Calculated properties

With PBEsol + transition-state theory with r2SCAN vibrations, we obtain for the Al adatom on Al-terminated C2/m CuAl(11-1) (top atoms shifted to the lowest form found in the cut's own cell, cell with β = 125°) (remark: the same calculation in r2SCAN missed its lab check on pure metals' adatoms; its lowest form is Al vacancy plus 2 × Al adatom; a lower form of the defect may exist; this form of the face wouldn't be stable in equilibrium; the path runs obliquely to this direction) a log10 D of the defect itself, not weighted by its concentration, in cm²/s at 300 °C across [1-10] of -7.4.